[r²SCAN+rVV10] clean W(110), surface W atom (bonded to 10 W, and to O and C of the adsorbate; level with the adsorbate-free surface's top heavy atom; one of 3 alike) beside the adsorbed product of the step W(CO)6 → W(CO)5* + CO*, coverage = 0.88/nm2 (remark: the product may have lower forms): smallest bond length d(W–W) = 2.66 angstrom, d_max(W–W) = 3.32 angstrom, r(W_surf–O_ads) = 2.11 angstrom, r(W_surf–C_ads) = 2.22 angstrom